Relaxed structures from a DFT study of a Se vacancy near the interface of amorphous Al2O3 on monolayer WSe2

They can include metastable forms and reference structures, such as a clean host or a free molecule. Learned potentials proposed many of the starting structures, and made any amorphous part.

A periodic cell (Al64H8O100Se31W16, charge -2), relaxed in r2SCAN+rVV10:
219
Lattice="13.1978 0 0 0 11.4296 0 0 0 19.3007" pbc="T T T"
Se 4.12 6.595 1.545
Se 5.687 9.355 1.533
Se 0.743 0.843 1.62
Se 4.069 0.867 1.555
Se 7.365 0.88 1.604
Se 10.617 0.856 1.646
Se 2.408 3.721 1.573
Se 0.713 6.575 1.611
Se 2.375 9.427 1.564
Se 12.244 9.427 1.616
Se 12.254 3.75 1.685
Se 5.779 3.847 1.657
Se 8.963 3.824 1.705
Se 10.536 6.557 1.736
Se 8.898 9.301 1.666
W 4.059 2.775 3.24
W 2.425 5.628 3.231
W 4.029 8.473 3.227
W 2.422 11.333 3.233
W 5.697 11.319 3.228
W 0.764 2.772 3.271
W 7.379 2.769 3.317
W 10.625 2.761 3.337
W 12.289 5.63 3.335
W 5.778 5.83 3.295
W 7.162 8.279 3.276
W 0.73 8.495 3.255
W 10.646 8.455 3.326
W 8.959 11.304 3.285
W 12.289 11.324 3.289
W 8.968 5.626 3.474
Se 7.316 0.828 4.935
Se 0.781 0.858 4.907
Se 4.067 0.867 4.898
Se 2.428 3.728 4.907
Se 5.685 3.777 4.911
Se 0.794 6.579 4.915
Se 4.045 6.57 4.917
Se 2.406 9.429 4.894
Se 5.659 9.423 4.901
Se 8.879 9.353 4.886
Se 10.615 0.815 4.964
Se 8.995 3.675 5.043
Se 12.323 3.701 4.973
Se 10.678 6.589 5.034
Se 12.301 9.436 4.963
Se 7.345 6.569 5.112
H 1.38 7.428 7.016
H 1.76 10.945 7.009
H 9.541 6.23 7.392
H 7.469 8.618 7.556
O 12.388 0.608 7.67
O 9.717 10.294 7.743
O 6.976 9.422 7.794
O 1.502 10.528 7.84
Al 10.639 0.44 7.867
O 1.405 2.307 7.931
O 9.456 5.462 7.964
O 1.319 7.6 7.978
O 4.22 7.52 8.116
O 9.125 1.154 8.216
O 6.861 6.13 8.18
O 7.066 3.408 8.323
O 6.655 0.53 8.376
O 4.285 1.947 8.407
Al 12.974 2.194 8.443
O 11.638 3.232 8.354
O 12.052 5.996 8.386
O 12.141 8.986 8.359
Al 8.056 10.925 8.355
O 4.375 4.749 8.537
Al 5.335 8.946 8.463
O 4.25 10.322 8.619
Al 13.014 10.581 8.589
Al 5.369 3.317 8.676
Al 12.865 7.406 8.724
Al 10.911 4.744 8.831
Al 7.943 4.966 8.821
Al 5.349 6.317 8.893
Al 5.069 0.438 8.994
Al 2.721 7.337 9.027
Al 10.575 9.497 9.049
Al 2.611 2.03 9.075
Al 8.239 2.328 9.091
Al 2.465 10.295 9.365
O 9.302 3.704 9.536
O 11.379 11.051 9.63
O 5.928 8.042 9.822
O 2.312 5.861 9.877
O 9.781 8.242 9.89
O 2.707 0.495 10.021
O 0.736 10.108 10.038
O 8.37 10.497 10.101
O 13.155 1.746 10.224
Al 3.601 4.617 10.202
O 2.879 8.678 10.205
O 2.474 3.193 10.443
O 5.283 3.391 10.523
O 0.114 7.442 10.479
O 5.1 0.635 10.741
O 7.746 1.761 10.664
O 7.595 5.022 10.679
O 10.624 5.506 10.666
O 4.917 5.929 10.655
Al 11.943 0.713 11.112
Al 0.995 5.984 11.118
Al 8.516 8.968 11.108
Al 9.22 4.419 11.237
O 0.045 4.462 11.258
Al 10.68 7.262 11.281
Al 8.555 0.289 11.445
Al 13.175 9.22 11.38
Al 6.148 1.819 11.549
Al 0.888 2.8 11.495
Al 5.738 7.66 11.492
Al 6.019 4.747 11.587
Al 3.515 0.612 11.666
O 10.238 0.919 11.661
O 11.457 8.855 11.734
O 9.059 7.455 11.968
Al 2.982 8.677 11.995
O 6.885 8.931 12.022
O 10.432 3.468 12.159
Al 11.708 4.729 12.171
O 12.627 10.841 12.239
O 3.607 10.357 12.402
O 1.99 6.208 12.497
O 9.065 10.086 12.489
O 7.058 0.428 12.564
O 1.868 0.989 12.554
O 12.554 1.854 12.646
O 6.428 6.357 12.645
O 4.366 7.792 12.626
O 1.305 8.873 12.554
O 6.593 3.291 12.654
O 11.651 6.478 12.661
O 4.298 1.888 12.804
O 4.498 4.766 13.019
O 1.779 3.453 13.056
O 8.738 5.107 13.147
Al 10.822 10 13.082
Al 10.593 1.918 13.215
Al 8.091 6.741 13.161
Al 0.307 0.505 13.474
Al 7.367 9.659 13.6
Al 2.616 5.103 13.71
O 8.726 2.202 13.768
O 12.21 4.298 13.826
Al 4.981 6.472 13.799
Al 2.725 1.956 13.898
Al 5.19 3.21 13.914
Al 7.954 3.77 13.927
O 10.811 0.079 14.059
Al 3.948 10.381 14.136
Al 7.516 0.998 14.154
Al 11.796 7.071 14.295
O 7.89 8.035 14.348
Al 1.177 8.973 14.296
Al 0.466 3.543 14.368
O 10.957 8.69 14.39
O 5.58 9.965 14.623
O 0.489 10.553 14.706
O 3.545 6.198 14.823
O 2.88 9.105 14.845
O 7.937 10.864 14.794
O 3.335 0.46 14.872
O 6.142 1.805 14.933
O 0.952 1.867 14.859
O 3.658 3.202 14.946
O 6.532 4.309 14.867
O 0.202 7.648 14.945
O 10.98 2.328 14.965
O 1.407 4.89 15.037
Al 11.203 4.065 15.323
O 5.819 6.976 15.433
O 11.077 5.947 15.474
Al 10.658 0.67 15.742
O 9.385 4.169 15.9
Al 7.549 7.646 16.082
Al 10.565 8.949 16.14
O 12.78 3.623 16.238
Al 4.38 6.441 16.334
O 8.949 1.214 16.384
Al 5.77 10.149 16.407
O 12.271 0.557 16.538
O 9.402 7.71 16.54
Al 0.204 10.598 16.541
Al 3.225 0.521 16.649
Al 6.598 4.696 16.573
O 9.94 10.492 16.551
Al 8.246 10.918 16.55
Al 6.086 1.767 16.71
Al 0.343 1.897 16.697
Al 3.601 3.467 16.706
Al 0.877 4.804 16.71
Al 9.623 5.931 16.658
Al 3.032 8.972 16.67
O 7.734 5.99 16.841
Al 0.201 7.813 16.782
O 7.186 9.223 16.819
O 12.159 9.074 16.89
Al 8.964 2.825 17.029
O 4.813 4.796 16.982
O 1.347 9.19 16.992
O 4.077 10.392 16.963
O 6.601 0.154 17.082
O 1.527 0.496 17.08
O 4.337 1.876 17.155
O 7.149 3.111 17.261
O 1.967 3.512 17.284
O 3.759 7.62 17.357
O 0.52 6.293 17.452
O 10.369 5.39 18.128
O 10.264 2.809 18.187
O 12.811 2.17 18.408
H 11.807 2.332 18.356
H 10.421 3.761 18.42
H 10.545 5.989 18.862
H 13.167 2.835 19.016

A periodic cell (Al64H8O100Se31W16, charge -1, net moment 1 μB), relaxed in r2SCAN+rVV10:
219
Lattice="13.1978 0 0 0 11.4296 0 0 0 19.3007" pbc="T T T"
Se 4.029 1.056 1.544
Se 7.318 1.054 1.523
Se 7.238 6.758 1.546
Se 5.655 9.538 1.518
Se 8.979 9.605 1.538
Se 0.778 1.012 1.583
Se 10.643 1.035 1.567
Se 8.959 3.916 1.563
Se 12.283 3.929 1.607
Se 2.416 3.958 1.572
Se 5.614 3.997 1.573
Se 0.83 6.723 1.613
Se 10.636 6.774 1.578
Se 2.467 9.513 1.583
Se 12.313 9.601 1.561
W 2.421 0.07 3.221
W 5.677 0.076 3.187
W 8.966 0.088 3.199
W 12.301 0.078 3.229
W 0.755 2.943 3.241
W 10.617 2.947 3.228
W 4.016 2.963 3.236
W 7.31 2.961 3.207
W 8.958 5.815 3.218
W 5.555 5.91 3.25
W 0.763 8.641 3.232
W 7.308 8.657 3.2
W 10.637 8.67 3.223
W 2.465 5.776 3.32
W 12.281 5.815 3.256
W 4.125 8.526 3.255
Se 0.761 1.022 4.884
Se 4.055 1.034 4.878
Se 7.314 1.046 4.86
Se 10.618 1.028 4.88
Se 2.379 3.874 4.947
Se 5.674 3.942 4.879
Se 8.953 3.901 4.877
Se 12.276 3.889 4.901
Se 0.748 6.745 4.905
Se 7.292 6.753 4.877
Se 10.607 6.769 4.897
Se 2.447 9.574 4.859
Se 5.666 9.615 4.872
Se 8.956 9.609 4.851
Se 12.299 9.609 4.89
Se 4.018 6.745 5.024
H 1.371 7.402 7.039
H 1.803 10.673 6.973
H 9.537 6.177 7.397
O 12.36 0.547 7.695
H 7.451 8.494 7.7
O 6.966 9.33 7.807
O 9.709 10.254 7.783
O 1.389 2.265 7.947
O 9.443 5.394 7.945
O 1.5 10.437 7.857
O 1.311 7.531 8.005
Al 10.635 0.391 8.063
O 9.097 1.108 8.247
O 6.848 6.088 8.151
O 4.212 7.473 8.159
O 6.618 0.44 8.345
O 7.047 3.358 8.333
O 4.27 1.895 8.423
O 11.61 3.162 8.368
O 12.025 5.941 8.382
O 12.127 8.924 8.37
Al 8.031 10.859 8.376
Al 12.962 2.14 8.463
Al 5.326 8.894 8.512
O 4.369 4.699 8.557
O 4.231 10.261 8.647
Al 13.012 10.513 8.584
Al 5.353 3.262 8.709
Al 12.854 7.338 8.742
Al 10.891 4.684 8.842
Al 7.925 4.926 8.82
Al 5.349 6.264 8.911
Al 5.05 0.381 9.008
Al 2.594 1.975 9.091
Al 8.226 2.294 9.12
Al 2.711 7.279 9.063
Al 10.561 9.416 9.068
Al 2.45 10.234 9.397
O 9.284 3.667 9.552
O 11.345 10.998 9.661
O 5.946 7.978 9.849
O 2.299 5.802 9.907
O 9.737 8.176 9.896
O 2.686 0.441 10.036
O 0.71 10.067 10.054
O 8.328 10.445 10.122
O 13.136 1.696 10.245
Al 3.591 4.563 10.225
O 2.859 8.622 10.239
O 2.462 3.136 10.463
O 5.263 3.344 10.548
O 0.101 7.386 10.493
O 7.711 1.71 10.673
O 7.572 4.986 10.678
O 10.607 5.46 10.675
O 4.904 5.883 10.674
O 5.079 0.587 10.754
Al 0.981 5.935 11.146
Al 8.482 8.918 11.128
Al 11.93 0.673 11.151
O 0.033 4.411 11.277
Al 9.196 4.385 11.258
Al 10.654 7.212 11.295
Al 13.153 9.169 11.393
Al 8.524 0.239 11.464
Al 0.882 2.749 11.514
Al 5.718 7.605 11.52
Al 6.119 1.774 11.574
Al 6.006 4.702 11.609
Al 3.494 0.561 11.682
O 10.212 0.873 11.67
O 11.428 8.811 11.72
O 9.04 7.413 11.993
Al 2.957 8.613 12.03
O 6.857 8.882 12.051
O 10.409 3.422 12.171
Al 11.691 4.678 12.181
O 12.599 10.786 12.265
O 3.576 10.307 12.425
O 1.974 6.18 12.525
O 9.038 10.041 12.503
O 7.029 0.387 12.582
O 1.841 0.955 12.567
O 1.276 8.827 12.574
O 12.523 1.799 12.665
O 6.576 3.249 12.676
O 6.412 6.306 12.672
O 11.636 6.432 12.669
O 4.35 7.741 12.659
O 4.279 1.84 12.822
O 4.476 4.723 13.042
O 1.762 3.415 13.081
O 8.719 5.061 13.148
Al 10.799 9.958 13.083
Al 10.562 1.871 13.231
Al 8.074 6.698 13.185
Al 0.285 0.459 13.496
Al 7.337 9.609 13.627
Al 2.601 5.067 13.734
O 8.703 2.155 13.788
O 12.189 4.248 13.837
Al 4.97 6.42 13.831
Al 2.709 1.915 13.915
Al 5.172 3.171 13.936
Al 7.945 3.732 13.957
O 10.777 0.033 14.07
Al 7.486 0.956 14.169
Al 3.919 10.334 14.158
Al 11.778 7.026 14.302
Al 1.149 8.928 14.315
Al 0.451 3.51 14.388
O 7.861 7.986 14.376
O 10.943 8.647 14.391
O 5.548 9.914 14.65
O 0.465 10.508 14.73
O 7.902 10.821 14.814
O 3.305 0.415 14.891
O 0.921 1.826 14.876
O 6.516 4.277 14.886
O 3.534 6.153 14.854
O 2.849 9.058 14.871
O 6.117 1.768 14.953
O 10.952 2.281 14.988
O 3.635 3.161 14.97
O 0.181 7.601 14.968
O 1.381 4.865 15.06
Al 11.177 4.019 15.327
O 11.056 5.901 15.479
O 5.809 6.918 15.484
Al 10.619 0.616 15.752
O 9.341 4.132 15.884
Al 7.531 7.599 16.116
Al 10.537 8.91 16.137
O 12.758 3.578 16.25
O 8.921 1.165 16.408
Al 4.358 6.393 16.37
Al 5.739 10.105 16.432
O 9.383 7.668 16.543
O 12.228 0.498 16.553
Al 6.58 4.664 16.592
O 9.906 10.444 16.562
Al 0.17 10.545 16.561
Al 8.211 10.871 16.569
Al 3.189 0.478 16.667
Al 6.053 1.725 16.728
Al 0.28 1.835 16.691
Al 3.581 3.434 16.732
Al 0.846 4.77 16.73
Al 9.615 5.895 16.672
Al 2.999 8.923 16.695
Al 0.158 7.77 16.797
O 7.158 9.179 16.848
O 7.737 5.939 16.898
O 12.124 9.035 16.902
Al 8.928 2.785 17.014
O 4.801 4.753 17.013
O 1.313 9.135 17.025
O 4.042 10.346 16.991
O 6.569 0.112 17.104
O 1.487 0.458 17.098
O 4.303 1.833 17.177
O 7.121 3.07 17.277
O 1.964 3.534 17.336
O 3.701 7.559 17.388
O 0.345 6.226 17.484
O 10.447 5.41 18.14
O 10.222 2.824 18.179
H 11.751 2.328 18.34
H 11.338 5.762 18.253
O 12.752 2.142 18.405
H 10.404 3.783 18.373
H 13.124 2.833 18.974

A periodic cell (Al64H8O100Se31W16), relaxed in r2SCAN+rVV10:
219
Lattice="13.1978 0 0 0 11.4296 0 0 0 19.3007" pbc="T T T"
Se 0.632 0.82 1.603
Se 7.172 0.845 1.569
Se 10.497 0.839 1.592
Se 3.887 0.859 1.582
Se 8.821 3.71 1.594
Se 12.136 3.735 1.634
Se 2.288 3.782 1.613
Se 5.487 3.779 1.615
Se 0.68 6.543 1.623
Se 7.091 6.535 1.599
Se 10.486 6.574 1.613
Se 2.293 9.317 1.6
Se 5.48 9.324 1.588
Se 8.82 9.396 1.577
Se 12.162 9.4 1.592
W 7.153 8.435 3.243
W 2.273 11.294 3.249
W 5.526 11.304 3.232
W 8.823 11.311 3.236
W 0.614 2.758 3.26
W 3.886 2.773 3.276
W 7.175 2.755 3.251
W 10.478 2.751 3.259
W 8.817 5.606 3.259
W 12.149 5.62 3.278
W 2.349 5.652 3.321
W 5.434 5.655 3.319
W 3.892 8.299 3.289
W 0.619 8.437 3.266
W 10.488 8.469 3.256
W 12.16 11.312 3.253
Se 0.622 0.837 4.9
Se 3.902 0.835 4.916
Se 7.174 0.832 4.902
Se 10.483 0.831 4.905
Se 5.543 3.72 4.941
Se 8.823 3.698 4.924
Se 12.143 3.696 4.927
Se 0.617 6.528 4.938
Se 7.16 6.544 4.929
Se 10.477 6.569 4.924
Se 2.293 9.368 4.908
Se 5.494 9.387 4.897
Se 8.809 9.4 4.89
Se 12.15 9.414 4.919
Se 2.239 3.724 4.951
Se 3.892 6.536 5.072
H 1.474 8.062 7.121
H 1.733 11.213 7.156
H 9.566 6.263 7.441
O 12.36 0.611 7.681
H 7.469 8.524 7.735
O 6.987 9.368 7.791
O 9.724 10.291 7.764
O 1.503 10.553 7.824
O 1.421 2.224 7.91
O 9.475 5.45 7.944
Al 10.643 0.424 8.05
O 1.362 7.676 8.001
O 6.886 6.142 8.144
O 4.247 7.527 8.127
O 9.114 1.155 8.229
O 6.632 0.469 8.317
O 7.081 3.407 8.323
O 12.054 6.028 8.345
O 12.159 8.993 8.343
O 4.298 1.949 8.405
O 11.677 3.258 8.353
Al 8.048 10.9 8.371
Al 12.988 2.191 8.453
O 4.407 4.752 8.535
Al 5.345 8.953 8.503
O 4.241 10.317 8.617
Al 13.02 10.59 8.603
Al 5.387 3.312 8.707
Al 12.895 7.415 8.721
Al 10.938 4.764 8.838
Al 7.959 4.975 8.82
Al 5.384 6.321 8.901
Al 5.07 0.43 8.993
Al 10.586 9.457 9.05
Al 2.626 2.025 9.082
Al 8.266 2.35 9.116
Al 2.756 7.348 9.051
Al 2.467 10.293 9.383
O 9.325 3.716 9.542
O 11.37 11.043 9.647
O 5.963 8.03 9.837
O 2.312 5.863 9.855
O 9.773 8.216 9.883
O 2.716 0.494 10.027
O 0.741 10.096 10.038
O 8.365 10.488 10.11
O 13.167 1.737 10.225
Al 3.61 4.627 10.197
O 2.909 8.684 10.229
O 2.477 3.201 10.429
O 5.287 3.393 10.536
O 0.128 7.433 10.476
O 5.11 0.631 10.737
O 7.739 1.749 10.655
O 7.603 5.03 10.669
O 10.649 5.511 10.658
O 4.923 5.933 10.658
Al 11.96 0.725 11.147
Al 1.013 5.981 11.123
Al 8.524 8.963 11.123
Al 9.236 4.437 11.247
O 0.067 4.457 11.262
Al 10.697 7.258 11.286
Al 13.189 9.209 11.388
Al 8.558 0.284 11.454
Al 0.911 2.795 11.506
Al 5.755 7.66 11.512
Al 6.148 1.815 11.563
Al 6.029 4.751 11.598
Al 3.531 0.605 11.674
O 10.244 0.925 11.659
O 11.463 8.858 11.711
O 9.082 7.457 11.983
Al 3.001 8.666 12.018
O 6.899 8.93 12.04
O 10.447 3.471 12.162
Al 11.732 4.723 12.176
O 12.641 10.834 12.248
O 3.616 10.356 12.416
O 2.029 6.211 12.488
O 9.077 10.09 12.493
O 7.064 0.434 12.57
O 1.881 1.003 12.553
O 12.565 1.847 12.645
O 1.317 8.865 12.561
O 6.611 3.293 12.658
O 6.45 6.355 12.655
O 11.679 6.476 12.658
O 4.39 7.792 12.652
O 4.321 1.887 12.807
O 4.522 4.77 13.035
O 1.805 3.46 13.067
O 8.757 5.105 13.134
Al 10.836 10.002 13.076
Al 10.598 1.921 13.225
Al 8.112 6.744 13.174
Al 0.326 0.504 13.48
Al 7.377 9.653 13.62
Al 2.647 5.115 13.718
O 8.743 2.201 13.783
O 12.232 4.29 13.831
Al 5.014 6.471 13.822
Al 2.751 1.962 13.901
Al 5.211 3.216 13.927
Al 7.968 3.771 13.915
O 10.819 0.081 14.056
Al 3.964 10.381 14.147
Al 7.522 1.001 14.156
Al 11.823 7.071 14.292
Al 1.194 8.974 14.301
Al 0.497 3.559 14.376
O 7.907 8.032 14.367
O 10.987 8.691 14.381
O 5.593 9.959 14.639
O 0.507 10.553 14.716
O 3.578 6.2 14.845
O 7.945 10.87 14.804
O 3.348 0.463 14.877
O 6.155 1.813 14.942
O 0.957 1.87 14.861
O 6.566 4.318 14.874
O 2.893 9.105 14.858
O 11 2.324 14.982
O 3.676 3.206 14.962
O 1.424 4.916 15.043
O 0.228 7.646 14.955
Al 11.226 4.065 15.325
O 11.112 5.95 15.475
O 5.859 6.962 15.472
Al 10.658 0.657 15.74
O 9.414 4.179 15.913
Al 7.581 7.643 16.108
Al 10.582 8.952 16.126
O 12.816 3.619 16.249
O 8.973 1.209 16.412
Al 4.41 6.439 16.36
Al 5.783 10.151 16.419
O 12.264 0.531 16.547
O 9.431 7.711 16.54
Al 0.213 10.583 16.546
Al 6.639 4.708 16.578
O 9.948 10.484 16.551
Al 8.256 10.916 16.557
Al 3.234 0.528 16.651
Al 6.1 1.772 16.717
Al 0.304 1.863 16.658
Al 3.638 3.491 16.723
Al 0.903 4.825 16.718
Al 9.673 5.937 16.672
Al 3.046 8.968 16.677
Al 0.203 7.815 16.78
O 7.202 9.223 16.841
O 7.789 5.984 16.898
O 12.17 9.08 16.892
Al 8.986 2.828 17.023
O 4.864 4.802 17.005
O 1.36 9.179 17.017
O 4.086 10.394 16.98
O 6.613 0.158 17.097
O 1.529 0.508 17.082
O 4.349 1.881 17.172
O 7.173 3.112 17.274
O 2.042 3.636 17.357
O 3.754 7.608 17.38
O 0.383 6.274 17.48
O 10.526 5.461 18.137
O 10.268 2.861 18.213
H 11.431 5.793 18.202
O 12.826 2.175 18.399
H 11.827 2.373 18.354
H 10.459 3.822 18.383
H 0.033 2.877 18.925

A periodic cell (Al64H8O100Se31W16, charge +3, net moment 1 μB), relaxed in r2SCAN+rVV10:
219
Lattice="13.1978 0 0 0 11.4296 0 0 0 19.3007" pbc="T T T"
Se 0.594 0.941 1.595
Se 3.861 0.985 1.59
Se 7.15 0.96 1.556
Se 10.466 0.969 1.589
Se 8.785 3.834 1.61
Se 2.26 3.913 1.627
Se 5.457 3.911 1.624
Se 12.114 3.851 1.629
Se 0.657 6.662 1.626
Se 7.054 6.662 1.616
Se 10.447 6.715 1.575
Se 2.275 9.443 1.61
Se 5.447 9.457 1.604
Se 8.79 9.525 1.577
Se 12.13 9.528 1.587
W 5.52 0.027 3.245
W 8.798 0.008 3.242
W 2.225 0.009 3.255
W 12.119 0.008 3.252
W 0.58 2.849 3.263
W 7.132 2.841 3.255
W 3.86 2.892 3.286
W 10.461 2.887 3.256
W 2.367 5.81 3.308
W 5.369 5.799 3.319
W 8.839 5.751 3.256
W 12.063 5.757 3.261
W 3.863 8.392 3.294
W 0.588 8.564 3.264
W 7.124 8.569 3.251
W 10.46 8.597 3.257
Se 0.576 0.957 4.923
Se 3.869 0.96 4.931
Se 7.154 0.957 4.935
Se 10.458 0.964 4.906
Se 8.79 3.827 4.917
Se 12.117 3.835 4.93
Se 2.208 3.858 4.946
Se 5.514 3.851 4.946
Se 0.58 6.647 4.916
Se 7.137 6.668 4.927
Se 2.265 9.499 4.9
Se 5.468 9.52 4.902
Se 8.786 9.531 4.9
Se 12.122 9.541 4.922
Se 10.454 6.705 4.954
Se 3.86 6.666 5.125
H 1.819 11.086 7.283
H 1.424 8.479 7.464
H 9.588 6.332 7.596
O 12.363 0.533 7.678
H 7.465 8.354 7.846
O 7.005 9.213 7.801
O 9.745 10.225 7.759
O 1.437 2.094 7.862
O 9.489 5.432 7.916
O 1.36 7.629 7.936
O 1.533 10.383 7.882
Al 10.653 0.354 8.115
O 6.883 6.08 8.093
O 4.269 7.439 8.109
O 6.597 0.302 8.209
O 9.117 1.096 8.193
O 11.712 3.22 8.285
O 7.118 3.335 8.277
O 12.067 5.979 8.268
O 12.183 8.947 8.338
O 4.318 1.849 8.361
Al 13.004 2.124 8.446
Al 8.048 10.8 8.369
O 4.435 4.649 8.462
Al 5.362 8.852 8.55
Al 5.42 3.21 8.684
Al 12.902 7.356 8.713
O 4.237 10.187 8.699
Al 13.037 10.539 8.661
Al 10.957 4.719 8.821
Al 7.968 4.928 8.792
Al 5.394 6.231 8.909
Al 5.073 0.325 8.985
Al 2.751 7.234 8.988
Al 2.643 1.915 9.054
Al 8.325 2.318 9.102
Al 10.604 9.388 9.059
O 9.368 3.686 9.514
Al 2.495 10.15 9.546
O 2.258 5.732 9.743
O 11.379 10.983 9.664
O 5.972 7.904 9.867
O 9.779 8.148 9.87
O 2.723 0.412 10.018
Al 3.596 4.523 10.101
O 0.744 10.02 10.095
O 8.382 10.435 10.101
O 13.165 1.67 10.206
O 2.859 8.46 10.275
O 2.48 3.113 10.378
O 5.315 3.314 10.494
O 0.088 7.338 10.471
O 7.747 1.69 10.602
O 7.603 4.977 10.625
O 10.682 5.478 10.64
O 4.84 5.817 10.62
O 5.132 0.587 10.71
Al 0.995 5.883 11.033
Al 8.552 8.93 11.142
Al 11.958 0.695 11.17
Al 9.249 4.423 11.231
O 0.085 4.384 11.275
Al 10.718 7.218 11.294
Al 8.563 0.243 11.448
Al 13.17 9.173 11.441
Al 6.157 1.782 11.52
Al 0.954 2.69 11.515
Al 6.008 4.717 11.556
Al 5.757 7.712 11.567
Al 3.555 0.537 11.668
O 10.241 0.902 11.652
O 11.448 8.831 11.71
O 9.099 7.426 11.987
Al 2.797 8.028 12.049
O 6.916 8.943 12.045
O 10.447 3.443 12.149
Al 11.74 4.683 12.178
O 12.632 10.801 12.276
O 2.135 6.278 12.353
O 3.582 10.338 12.372
O 7.076 0.43 12.549
O 1.844 1.056 12.5
O 9.09 10.073 12.495
O 12.552 1.821 12.637
O 6.609 3.264 12.619
O 6.464 6.333 12.61
O 1.266 8.767 12.601
O 11.69 6.44 12.673
O 4.404 7.731 12.707
O 4.32 1.871 12.782
O 1.836 3.492 13.042
O 4.534 4.739 13.028
O 8.764 5.074 13.11
Al 10.836 9.989 13.09
Al 10.595 1.901 13.228
Al 8.122 6.714 13.172
Al 0.323 0.498 13.484
Al 7.362 9.633 13.646
Al 2.702 5.086 13.691
O 8.748 2.191 13.806
Al 7.933 3.74 13.838
O 12.232 4.256 13.833
Al 5.078 6.405 13.844
Al 2.77 1.934 13.875
Al 5.205 3.173 13.9
O 10.816 0.077 14.067
Al 7.514 0.987 14.136
Al 3.951 10.307 14.057
Al 11.839 7.062 14.303
Al 1.192 8.991 14.327
Al 0.524 3.569 14.351
O 7.908 8.003 14.369
O 11.003 8.681 14.391
O 5.595 9.927 14.613
O 0.508 10.566 14.734
O 3.342 0.419 14.834
O 0.963 1.876 14.838
O 6.582 4.315 14.842
O 3.603 6.171 14.831
O 7.944 10.871 14.809
O 6.154 1.808 14.924
O 3.671 3.19 14.945
O 2.889 9.073 14.871
O 11.005 2.316 14.996
O 1.422 4.958 14.991
O 0.238 7.648 14.984
Al 11.247 4.063 15.339
O 11.155 5.948 15.511
O 5.889 6.906 15.496
Al 10.659 0.642 15.756
O 9.506 4.183 16.024
Al 7.604 7.628 16.121
Al 10.596 8.944 16.133
O 12.851 3.625 16.251
Al 4.41 6.423 16.363
Al 5.786 10.15 16.387
O 9.007 1.206 16.474
Al 6.654 4.718 16.546
Al 3.242 0.511 16.6
O 12.264 0.536 16.579
Al 0.303 1.86 16.626
O 9.449 7.705 16.563
O 9.95 10.472 16.556
Al 0.221 10.585 16.562
Al 8.261 10.915 16.559
Al 6.103 1.772 16.697
Al 3.653 3.486 16.704
Al 0.931 4.863 16.681
Al 9.713 5.936 16.718
Al 3.055 8.96 16.675
Al 0.211 7.822 16.797
O 7.2 9.216 16.839
O 7.821 5.968 16.928
O 12.177 9.087 16.922
O 4.881 4.787 17.001
O 4.095 10.386 16.982
O 6.616 0.158 17.092
O 1.539 0.531 17.081
Al 8.993 2.83 17.067
O 1.371 9.189 17.053
O 4.349 1.87 17.156
O 7.174 3.114 17.266
O 2.077 3.71 17.366
O 3.747 7.589 17.386
O 0.384 6.277 17.508
O 10.589 5.542 18.229
H 11.525 5.792 18.159
O 10.211 2.903 18.348
O 12.846 2.243 18.414
H 11.849 2.423 18.363
H 10.427 3.867 18.448
H 0.054 3.054 18.75
